Formula; Space group; Method; Remark; Formation energy [eV/atom]; experiment
Co6Mn5Si; Immm, no. 71; hybrid DFT (HSE06); doubtful: it includes the strain energy of another functional's geometry; -0.05; -
AgTi2Zr3; P4/mmm, no. 123; MACE-MPA-0 (machine-learned potential); -; -0.01; -
Pd8Sn3Pb; Pm; DFT (PBEsol); -; -0.48; -
Cu4HfY; P4/mmm, no. 123; DFT (PBEsol); -; -0.14; -
RhCu5; P4/mmm; optPBE-vdW; doubtful: it includes the strain energy of another functional's geometry; 0.06; -
BeZnSi2P4; Ama2; DFT (PBEsol); -; -0.28; -
Ba2PtAl; R3m; DFT (LDA); doubtful: it includes the strain energy of another functional's geometry; -0.59; -
AlBr6Ti; R-3, no. 148; r2SCAN-L; doubtful: it includes the strain energy of another functional's geometry; -1.29; -
Ir4Nb5Rh; P4/mmm, no. 123; PET-MAD-S 1.6 (machine-learned potential); -; -0.55; -
TlNbOF4; C2; DFT (PBEsol); -; -2.72; -
BaZn2; Imma, no. 74; hybrid DFT (HSE06); doubtful: it includes the strain energy of another functional's geometry; -0.15; -
Pt3Ti2Zn2; R-3m, no. 166; MACE-MPA-0 (machine-learned potential); -; -0.70; -
BaIn8Ir2Rh4Sr; P2/m, no. 10; PET-OMat-S (machine-learned potential); -; -0.30; -
GaIn5N4Sb2; Cm, no. 8; DFT (PBEsol); -; 0.13; -
CoRuScZr; P4mm, no. 99; hybrid DFT (HSE06); doubtful: it includes the strain energy of another functional's geometry; -0.67; -
Au3Ca3PSb2; P-62m, no. 189; BEEF-vdW; -; -0.71; -
Rh2Sn; Pnma; hybrid DFT (HSE06); -; -0.55; -
BaGePd2; P6_3/mmc, no. 194; PET-OMat-S (machine-learned potential); -; -0.65; -
Ag6P2Te7S; Pm; DFT (r2SCAN); -; -0.03; -
AgPt; P-3m1, no. 164; DFT (r2SCAN); -; -0.01; -
Ge3LaPt; P2/m, no. 10; rev-vdW-DF2; doubtful: it includes the strain energy of another functional's geometry; -0.67; -
NiRhTa6; Pm-3, no. 200; AM05; doubtful: it includes the strain energy of another functional's geometry; -0.19; -
Mg5SSeTe3; Cm, no. 8; DFT (r2SCAN); -; -1.23; -
AlAsO4; Cmmm, no. 65; hybrid DFT (HSE06); doubtful: it includes the strain energy of another functional's geometry; -2.08; AlAsO4 (P3121): formation enthalpy = -2.4721 eV/atom (298.15 K)